Computed values

Q: What does r2SCAN+rVV10 on rescaled PBEsol geometries give for the (4 3 -1) surface of WSi2 (C11b structure, unreconstructed, vicinal to (110), second lowest-energy edge termination in PBEsol at midway chemical potentials, whose least coordinated atom is Si with 5 neighbours, with 1 more Si atom per period than the crystal and its terraces would have) (remark: not checked against measurements)?
A: The work function is 4.7 eV.

Task: estimate the transition-state theory on ωB97M-V//r2SCAN+rVV10 result for the reaction O-H* + O-Cu(acac)* → (O)2Cu* + Hacac (later ligand exchange; following O-H* + Cu(acac)2 → O-Cu(acac)* + Hacac; the grafted Cu is bonded to one O and one OH of the surface) on amorphous SiO2 with 4.1 OH groups per square nanometer (1.45 nm² cell) (remark: r2SCAN+rVV10 missed its lab check on barriers; may be largely strain; one patch of a glass that a learned potential made; the products lie above the transition state).
Answer: log10 of the rate constant of crossing the barrier in s⁻¹ (100 °C) 1.4, log10 of the rate constant of crossing the barrier in s⁻¹ (200 °C) 3.6, log10 of the rate constant of crossing the barrier in s⁻¹ (300 °C) 5.1 and log10 of the rate constant of crossing the barrier in s⁻¹ (400 °C) 6.1

Q: What does RPBE give for a zirconium adatom on copper (111) (remark: the same calculation in r2SCAN+rVV10 missed its lab check on barriers; functionals disagree on its spin)?
A: The hopping diffusion barrier in the easiest direction is 0.024 eV.

Task: estimate the RPBE at r2SCAN's lattice result for the complex formed by a substitutional Si impurity at the La site and a substitutional Zr impurity at the La site (Si_La–Zr_La) in hexagonal lanthanum(III) oxide [P-3m1, trigonal] (charge +2, C1 but nearly Cs symmetry, local vibrational mode: the 3rd highest of 4 found about its light atoms, mainly a stretch of O-Si) (remark: its lab check passed, but had no case like this).
Answer: harmonic wavenumber 790 cm-1

Task: estimate the LAK on r2SCAN geometries result for an O atom (bonded to 1 Ga and 2 Zn at 1.81 to 1.92 Å) in amorphous gallium zinc oxide with an atomic Ga:Zn ratio of 1:5 (defect-free, quenched sample 4) (remark: such values missed their lab check; a learned potential made the glass).
Answer: quadrupole coupling C_Q of ¹⁷O -4.20 MHz

Task: estimate the r2SCAN result for an unsupported Ø 0.82 nm nanowire with [001] axial orientation, made of hafnium disilicide (HfSi2) [Cmcm, orthorhombic] (12 atoms per repeat, as Hf4Si8) (remark: not checked against measurements; magnetic here, unlike the bulk, perhaps spuriously).
Answer: excess energy over the bulk crystal (0 K) 1.027 eV/atom and excess energy per nominal surface area (0 K) 2.10 J/m²

Task: estimate the LAK on r2SCAN geometries result for an O atom (bonded to 4 Zn at 1.91 to 2.22 Å) in amorphous indium zinc oxide with an atomic In:Zn ratio of 1:5 (defect-free, quenched sample 3) (remark: such values missed their lab check; a learned potential made the glass).
Answer: quadrupole coupling C_Q of ¹⁷O 2.08 MHz

Q: What does TASK on r2SCAN geometries give for crystalline InP (F-43m) containing 6.25 As_P impurities per hundred P sites (1.2×10²¹ cm⁻³) (periodic array of neutral dopants, at the undoped r2SCAN+rVV10 lattice, no spin-orbit coupling) (remark: the same calculation in HSE06 missed its lab check)?
A: The calculated change in the band gap on doping (between the host-like band edges) is -0.040 eV.

Q: What does rev-vdW-DF2//r2SCAN+rVV10 give for CoCp2 adsorbed on hydroxylated wurtzite ZnO(0001), with 5.6 bridging OH per nm² (coverage 0.92 per nm², reacted: split into CoC5H5 (on O) and C5H5 (on Zn), 5 Co-C bonds opened) (remark: not checked against measurements; the slab has an unscreened polarization field; other products may be lower)?
A: The reactive adsorption energy from the gas (negative if exothermic) is -1.29 eV.

Task: estimate the r2SCAN ΔSCF on r2SCAN+rVV10 geometries result for an O atom (in C4H10O3P; bonded to H and P) of reacted BuPO3H2 (split into C4H10O3P (on Ti) and H (on Ti)) on pristine TiN (100) facet (coverage 0.56 per nm²) (remark: its lab check passed, but had no case like this; other products may be lower; the hole is probably overscreened in this small cell).
Answer: core-level O 1s binding energy (from the Fermi level, calibrated to one measured line) 532.52 eV

Q: What does HSE06 ΔSCF on r2SCAN geometries give for an O atom (neighbours Ga at 1.84 Å (which has 4 O), Ga at 1.88 Å (4 O), Ga at 2.00 Å (6 O)) in amorphous In-Ga oxide (In:Ga = 1:2) (defect-free, quenched sample 8) (remark: not checked against measurements; a learned potential made the glass)?
A: The core-level O 1s binding-energy shift (relative to its element's mean in the defect-free film) is 0.36 eV.

Q: What does r2SCAN give for F in an interstitial position (F_i) in tungsten semicarbide (W2C) [P-31m, trigonal] (most stable site, F next to 8 C and 6 W, F taken from HF with release of H2) (remark: not checked against measurements)?
A: The solution energy (without zero-point energy) is 2.74 eV and the solution energy (with zero-point energy) is 2.66 eV.

Q: What does detailed balance with unit sticking on r2SCAN+rVV10//rev-vdW-DF2 give for Ni(CO)4/NiAl(100) (Al-terminated) (remark: the same calculation in rev-vdW-DF2 missed its lab check on binding energies; some starts fell apart, so it may be short-lived)?
A: The log10 of the desorption rate constant in s⁻¹ (200 °C) is -7.0, the log10 of the desorption rate constant in s⁻¹ (300 °C) is -2.5 and the log10 of the desorption rate constant in s⁻¹ (400 °C) is 0.6.

Q: What does DD-r2SCAN give for Sr on Hf's site next to Ti on Hf's site in HfO2 [Pca21] (in its lowest form at each charge) (remark: not checked against measurements)?
A: The relaxation volume (charge -2, Fermi level at the valence band top) is 11.2 Å³, the relaxation volume (charge -2, Fermi level at the conduction band bottom) is 7.6 Å³, the slope of the formation energy with tensile biaxial strain in the (001) plane (charge -2, Fermi level at the valence band top) is -210 meV/% and the slope of the formation energy with tensile strain under uniaxial stress along [100] (charge -2, Fermi level at the valence band top) is -37 meV/%.

Task: estimate the HSE06 result for a substitutional F impurity at the O site (F_O) in wurtzite beryllia [P63mc, hexagonal] (net spin 1 μB at charge -2 and 0 μB at charge -3, in a metastable form at charge -2) (remark: it has rearranged away from the named sites; one charge is never the lowest (negative U); one vibration describes it poorly; such barriers missed their lab check, and real ones can be far lower).
Answer: classical capture barrier from the configuration-coordinate curves (electron capture at charge -2) 0.16 eV and Marcus capture barrier (electron capture at charge -2) 0.08 eV

Q: What does LC-ωPBE-D3(BJ)/SMD//B3LYP-D4 give for the H3PO4-assisted Si(NH2)F2-N(SiH3)2 + H2O reaction (aqueous Si–N cleavage, silicon nitride cluster model) (3 further explicit waters, etchant at 1 mol/L, associative path) (remark: this method missed its lab check)?
A: The Gibbs energy of the first transition state relative to the separated reactants (Si-O forms, 25 °C) is 32.6 kJ/mol.

Task: estimate the r2SCAN result for diffusion of N along the boundary of a Σ7 (321)[-111] symmetric tilt bicrystal of fcc Ir (remark: this method missed its lab check).
Answer: segregation energy from its most stable site in bulk Ir (negative if bound) -1.08 eV

Q: What does r2SCAN give for an O atom (bonded to 2 In, 1 Ga and 1 Zn; 3.53 Å from the defect) at two interstitial H from a split H2 (charge 0; as one H on metal and a hydroxyl; the metals nearest to either H are Zn at 1.9 Å, In at 1.9 Å, Ga at 2.4 Å, In at 2.5 Å and Zn at 3.2 Å) in low-density non-crystalline InGaZnO4 (mass density 4.75 g/cm³) (remark: such values missed their lab check; a learned potential made the glass)?
A: The quadrupole coupling C_Q of ¹⁷O is 1.85 MHz and the field-gradient asymmetry η is 0.23.

Task: estimate the LAK on r2SCAN geometries result for InAlP2 (space group P-4m2) in which Ge replaces 6.25% of the Al atoms (6.8×10²⁰ cm⁻³) (ordered alloy, periodic array of neutral dopants, at the undoped r2SCAN lattice, no spin-orbit coupling) (remark: not checked against measurements).
Answer: calculated band gap of the undoped host 2.325 eV

Q: What does PBEsol ΔSCF on r2SCAN+rVV10 geometries give for an N atom (in C9H17HfN2; bonded to 2 C and Hf; one of 2 alike) of reacted HfCp(NMe2)3 (split into C9H17HfN2 (on Ge) and C2H6N (on Si)) on bare Si0.5Ge0.5(100), with buckled dimers (p(2×2)) (coverage 0.82 per nm²) (remark: not checked against measurements; one random arrangement of the alloy; other products may be lower)?
A: The core-level N 1s binding-energy shift (relative to N bonded to 2 C and Hf in gaseous HfCp(NMe2)3, a mean over 3 such atoms) is 0.17 eV.

Q: What does harmonic transition-state theory on r2SCAN+rVV10//rev-vdW-DF2 give for the reaction Si2H6* → SiH3SiH2* + H* on Ni/Si-terminated NiSi(111) precovered with 0.6 iPr-dad per nm² (1.54 nm² cell, iPr-dad: 1,4-diisopropyl-1,4-diazabutadiene) (remark: the same calculation in rev-vdW-DF2 missed its lab check on clean surfaces' barriers)?
A: The log10 of the backward rate constant in s⁻¹ (300 °C, per site at unit coverages) is 0.2 and the log10 of the reaction probability per collision from the gas (300 °C, if the layer doesn't block it) is 0.0.

Q: What does HSE06 on r2SCAN geometries give for an extra Y atom in porous organosilicate glass (SiCOH) with two methyl groups to three Si (charge +1, mean over cells) (remark: not checked against measurements; the glass is a bond-switching model; a saddle is unconfirmed; a lower path may be missing)?
A: The barrier to migrate 10 Å from its lowest site is 5.15 eV.

Q: What does optB88-vdW//rev-vdW-DF2 give for the reaction Cu(hfac)(vtms)(g) + 7/2 [AlH(CH3)2]2(g) → CuAl2(s) + Al(hfac)(CH3)2(g) + 4 Al(CH3)3(g) + vtms(g) + 7/2 H2(g) (hfac: hexafluoroacetylacetonate, vtms: vinyltrimethylsilane, SiC5H12) (remark: this method missed its lab check, putting depositions too far uphill)?
A: The electronic reaction energy is 0.20 eV, the reaction free energy with each gas at 1 bar (200 °C) is -3.48 eV, the reaction free energy with each gas at 1 bar (300 °C) is -4.19 eV and the reaction free energy with each gas at 1 bar (400 °C) is -4.90 eV.

Task: estimate the HSE06 on r2SCAN geometries result for an O atom (bonded to 3 In and 1 Zn; 2.84 Å from the defect) at interstitial H (charge -1; as a hydroxyl; nearest metals In at 2.5 Å, Zn at 2.5 Å, In at 2.6 Å, In at 2.7 Å and In at 3.0 Å) in amorphous indium zinc oxide with an atomic In:Zn ratio of 2:1 (remark: such values missed their lab check; a learned potential made the glass; it may ionize in a larger cell; metals trap two of the electrons, and in HSE06 such forms are almost never as stable as charge +1).
Answer: quadrupole coupling C_Q of ¹⁷O 4.11 MHz

Q: What does r2SCAN ΔSCF give for a Ga atom (neighbours O at 1.81, 1.86, 1.88 and 1.98 Å; nearest metal Ga at 2.78 Å; 2.11 Å from the defect) at an O vacancy (charge +2; the missing O was bonded to 1 In and 2 Ga; nearest metals Ga at 2.1 Å, Ga at 2.3 Å, In at 3.2 Å, In at 3.4 Å and Ga at 3.5 Å) in amorphous 1:2:1 indium-gallium-zinc oxide (remark: not checked against measurements; a learned potential made the glass; the structure isn't a minimum in HSE06; includes a lasting rearrangement of the glass; without the cell's charged background, about 0.2 eV higher per unit of positive charge)?
A: The core-level Ga 2p binding-energy shift (relative to its element's mean in the defect-free film) is 0.48 eV.

Q: What does r2SCAN + one-dimensional multiphonon theory with HSE06 coupling give for a substitutional Tc impurity at the Zr site (Tc_Zr) in monoclinic zirconium oxide [P21/c, monoclinic] (net spin 2 μB at charge -1 and 1 μB at charge -2) (remark: the spin is unsure; such values missed their lab check badly, and real capture can be far faster)?
A: The direct multiphonon capture cross-section at 300 K (electron capture at charge -1) is 3.5e-18 cm².

Task: estimate the r2SCAN+rVV10 result for the ligand transfer Cl* + Zn(C2H5)2 → C2H5* + ZnCl(C2H5), which hands C2H5 to a top Zn atom (originally bonded to 4 Cl) on exposed (100) plane of delta-phase ZnCl2 (1.82 nm² cell).
Answer: zero-point correction to the adsorption energy before reaction 0.01 eV and zero-point correction to the reaction energy (from the separated reactants to the separated products) 0.00 eV

Q: What does LC-ωPBE-D3(BJ)/SMD//B3LYP-D4 give for the aqueous cleavage of the Ta-N bond of TaO(OH)2-NHTaO(OH)2 (a cluster model of the oxidised surface of a nitride of Ta) by HF (3 further explicit waters, etchant at 1 mol/L, a path on which the metal first binds the new group) (remark: this method missed its lab check; includes the metal's uptake of water; the metal may hold too few waters; forms with a further bridge, which can be much lower, were left out)?
A: The Gibbs energy of the reactant complex relative to the separated reactants (25 °C) is -113.1 kJ/mol, the Gibbs energy of the first transition state relative to the separated reactants (Ta-F forms and H transfer, 25 °C) is -99.4 kJ/mol, the Gibbs energy of the intermediate relative to the separated reactants (with the bond whole and a new group other than water on the metal, 25 °C) is -167.6 kJ/mol and the Gibbs energy of the second transition state relative to the separated reactants (Ta-N breaks and H transfer, 25 °C) is -109.8 kJ/mol.

Task: estimate the DD-RSH-CAM result for a substitutional Sc impurity at the Al site (Sc_Al) in ordered In0.125Al0.875N [Cm, monoclinic] (an ordered alloy, on the 2a site with 4 N neighbours at a mean 1.91 Å).
Answer: highest stable charge 1 e and lowest stable charge 0.00 e

Q: What does PBE0-D3(BJ)/SMD//B3LYP-D4 give for the aqueous cleavage of the Si-Sb bond of SiF3-SbH2 (a cluster model of antimony-doped silicon) by HF (3 further explicit waters, etchant at 1 mol/L, associative path) (remark: this method missed its lab check)?
A: The Gibbs energy of the reactant complex relative to the separated reactants (25 °C) is 32.7 kJ/mol, the Gibbs energy of the first transition state relative to the separated reactants (Si-F forms and H transfer, 25 °C) is 37.0 kJ/mol, the Gibbs energy of the first intermediate relative to the separated reactants (adduct, 25 °C) is 11.7 kJ/mol, the Gibbs energy of the second transition state relative to the separated reactants (Si-O forms, 25 °C) is 56.6 kJ/mol, the Gibbs energy of the second intermediate relative to the separated reactants (adduct, 25 °C) is 47.4 kJ/mol and the Gibbs energy of the third transition state relative to the separated reactants (Si-Sb breaks and 2 H transfers, 25 °C) is 66.6 kJ/mol.

Q: What does ωB97M-V/SMD//B3LYP-D4 give for NH4⁺-assisted Si–O cleavage by aqueous HF2⁻ in the Si(OSiH3)3-OSiH3 model of SiO2 (3 further explicit waters, etchant at 1 mol/L, its parts already together, associative path) (remark: this method missed its lab check)?
A: The gas-phase electronic part of the Gibbs energy barrier at 25 °C is -31.7 kJ/mol, the continuum solvation part of the Gibbs energy barrier at 25 °C is 17.0 kJ/mol, the zero-point part of the Gibbs energy barrier at 25 °C is 7.1 kJ/mol, the thermal enthalpy part of the Gibbs energy barrier at 25 °C is -5.3 kJ/mol and the entropic (-TΔS) part of the Gibbs energy barrier at 25 °C is 73.4 kJ/mol.

Task: estimate the r2SCAN+rVV10 result for a 6-atom Re cluster on the bare MgO(100) surface (unreacted with the surface) (remark: this method missed its lab check).
Answer: energy of the heaped or upright form less the flat-lying form -2.92 eV